compound  space group  method  result
WMo2O6  P4_2nm  r2SCAN+U  maximum atomic magnetic moment μ_max 1.62 μ_B; magnetization 0.67 T; abs(P(E_F)) 100 %; ferromagnetic stabilization energy relative to the lowest competing magnetic order 14.2 meV per magnetic atom
LiCuFe2Te2S2  P222_1  r²SCAN  maximum atomic magnetic moment μ_max 3.36 μ_B; magnetization 0.00 T; ferromagnetic stabilization energy relative to the lowest competing magnetic order -356.6 meV per magnetic atom
rubidium tetrafluoroborate  I-4  r²SCAN  D_calc 3.23 g cm⁻³; crystal binding energy relative to isolated atoms 4.97 eV/atom
LiLa2NiO5  Ima2  r²SCAN  maximum atomic magnetic moment μ_max 1.27 μ_B; magnetization 0.00 T; ferromagnetic stabilization energy relative to the lowest competing magnetic order -77 meV per magnetic atom